DFT results

[r2SCAN+rVV10] ZrGeSb (P4/nmm): average volume per atom = 21.0 Å3/atom
[HSE06 hybrid DFT] kesterite Ag2ZnGeS4 (I-4): heat of formation = -0.50 eV per atom; vs experimental value: Ag2ZnGeS4 (phase not stated): formation enthalpy -449.2 kJ/mol, or -0.582 eV/atom (298.15 K, from equilibrium with GeS, GeS2 and ZnS, extrapolated from about 500 K, EMF of galvanic cells)
[r2SCAN meta-GGA] Nd3Pt4Zn4 (Immm): heat of formation = -0.94 eV per atom
[HSE06 hybrid DFT] La2GaSe (Cmcm): computed band-gap energy = 0.00 eV